{"compound": "(21-32) BaAg3Cd2 surface", "space_group": "P6/mmm", "method": "r2SCAN meta-GGA", "E_vac − E_F [eV]": 3.22}
{"compound": "Na5NbO5", "space_group": "C2/c", "method": "r2SCAN meta-GGA", "net spin moment [μB/atom]": 0.00}
{"compound": "Ni3Ge2", "space_group": "R-3m", "method": "r2SCAN meta-GGA", "G [GPa]": 74, "Young's modulus of elasticity [GPa]": 192}
{"compound": "(1 0 3) Fe2Co3 surface", "space_group": "I4/mmm", "method": "r2SCAN meta-GGA", "γ_surf [J/m2]": 2.92}
{"compound": "monoclinic lutetium oxyfluoride", "method": "DD-r2SCANH with spin-orbit coupling", "calculated E_g [eV]": 8.08}
{"compound": "Y6C2N", "space_group": "C2/m", "method": "r2SCAN meta-GGA", "maximum on-site magnetic moment [Bohr magnetons]": 0.04, "J_s [T]": 0.06, "abs((N_↑ − N_↓)/(N_↑ + N_↓)) at E_F [%]": 3}
{"compound": "Lu3HfAs4", "space_group": "Cmmm", "method": "r2SCAN meta-GGA", "net spin moment [μB/atom]": 0.00}
{"compound": "Mg2SiSe4", "space_group": "Pnma", "method": "r2SCAN+rVV10", "net spin moment [μB/atom]": 0.00}
{"compound": "Pr3TbO6", "space_group": "R-3", "method": "HSE06 hybrid DFT", "highest principal lattice thermal conductivity at room temperature from the Peierls–Boltzmann equation with the HSE06 hybrid functional [W/mK]": 9.34}
{"compound": "Mg3CdS4", "space_group": "Pmn21", "system": "temperature: 300", "method": "HSE06 hybrid DFT", "highest principal lattice thermal conductivity at room temperature from the Peierls–Boltzmann equation with the HSE06 hybrid functional [W/mK]": 9.90, "average lattice thermal conductivity without isotope scattering at room temperature from the Boltzmann transport equation using HSE06 [W/mK]": 9.57, "four-phonon scattering fraction for heat-carrying phonons at room temperature (BTE, HSE06) [%]": 9.0, "phonon mean-free-path at a normalised accumulated thermal conductivity of 0.5 at room temperature (Peierls–Boltzmann equation, HSE06) [nm]": 142.9, "phonon thermal conductivity along a at room temperature from the BTE with HSE06 force constants [W/mK]": 9.66, "κ_L along b at room temperature (BTE, HSE06) [W/mK]": 8.26}
{"compound": "Al5As3Se3", "space_group": "Pmm2", "method": "HSE06 hybrid DFT", "calculated E_g^dir [eV]": 2.08, "calculated band gap in the presence of spin-orbit coupling [eV]": 2.07, "crystal density [g cm⁻³]": 3.72, "E_hull (compound itself excluded from the hull) [meV/atom]": 14}
{"compound": "Ca4S3", "space_group": "I-43d", "method": "r2SCAN+rVV10", "net transport spin polarization along the majority-spin direction [%]": 100, "root mean square Fermi velocity [10⁵ m/s]": 2.21, "lowest plasma frequency ω_p along any direction [eV]": 1.58, "resistivity scaling figure of merit ρ_0 × λ [10⁻¹⁶ Ω m²]": 47.9, "ρ × λ (best axis) [10⁻¹⁶ Ω m²]": 47.9, "resistivity times electron mean free path along the axis where the product is largest [10⁻¹⁶ Ω m²]": 47.9}
{"compound": "chalcostibite-type copper antimony diselenide", "method": "HSE06+D3", "formation enthalpy [eV atom⁻¹]": -0.26, "observed": "formation enthalpy -0.255 eV/atom (298 K, EMF)"}
{"compound": "CaZnSn", "space_group": "P63/mmc", "method": "rev-vdW-DF2", "crystal density [g cm⁻³]": 5.13, "E_hull (compound itself excluded from the hull) [meV/atom]": 39, "total DOS at the Fermi energy [per eV per atom]": 0.20}
{"compound": "In2GeS", "space_group": "I-42d", "method": "r2SCAN+rVV10", "minimum optical vibrational frequency [cm⁻¹]": 50, "highest zone-centre vibrational frequency including the LO shift [cm⁻¹]": 273}
{"compound": "Zr3TaC2N2", "space_group": "R-3m", "method": "r2SCAN meta-GGA", "volume per atom [Å³/atom]": 12.0}
{"compound": "AuAsS", "space_group": "P21/m", "method": "r2SCAN+rVV10, harmonic", "r2SCAN-calculated lowest optical vibrational frequency at Γ (minus sign for imaginary modes) [cm⁻¹]": -21, "ω_max(Γ) (r2SCAN, no LO-TO splitting) [cm⁻¹]": 408, "minimum r2SCAN phonon frequency at cell-doubling zone-boundary points (negative if imaginary) [cm⁻¹]": -20, "r2SCAN most negative phonon frequency (0 if no imaginary modes) [cm⁻¹]": -21, "maximum phonon frequency (r2SCAN) [cm⁻¹]": 421}
{"compound": "Sc6Al2O", "space_group": "Fm-3m", "system": "(311) surface", "method": "r2SCAN meta-GGA", "γ_surf [J/m2]": 1.46}
{"compound": "magnesium bromide", "space_group": "Ibam", "method": "HSE06+D3", "net spin moment [μB/atom]": 0.00}
{"compound": "strontium metaborate", "space_group": "Pbcn", "method": "AMSET without the carriers' screening of phonons (r2SCAN's bands fitted to HSE06's, with spin-orbit coupling)", "fraction of electron scattering due to polar phonons in the pure crystal at 900 K [%]": 97, "AMSET n-type PF_best/PF_worst at 900 K and the optimal doping for the best axis": 2.5, "n-type PF_max at 900 K (AMSET, best axis) [μW/(cm K²)]": 2.4, "AMSET n-type conductivity at 900 K for n = 10¹⁹ cm⁻³ [S/cm]": 6, "AMSET-calculated mobility at 900 K for an electron concentration of 10¹⁹ cm⁻³ [cm² V⁻¹ s⁻¹]": 4}
{"compound": "(10-12) NbBe2 surface", "space_group": "P6_3/mmc", "method": "r2SCAN+rVV10", "γ_surf [J/m2]": 2.95}
{"compound": "Ru7B3", "space_group": "P63mc", "method": "r2SCAN meta-GGA", "α²F-weighted log-average phonon energy from r2SCAN [meV]": 19.4, "r2SCAN London penetration depth λ_L in the clean limit [nm]": 101, "clean-limit coherence length (r2SCAN) [nm]": 10, "Fermi-surface variation of the superconducting energy gap Δ calculated with r2SCAN [%]": 13, "λ_ep⟨(ħω)²⟩ with the r²SCAN functional [meV²]": 595}
{"compound": "K2Sb4S7", "space_group": "C2/c", "method": "HSE06+D3", "calculated E_g [eV]": 1.85}
{"compound": "LaSb3O9", "space_group": "Cmcm", "method": "r2SCAN+D4", "G [GPa]": 60, "Young's modulus of elasticity [GPa]": 160}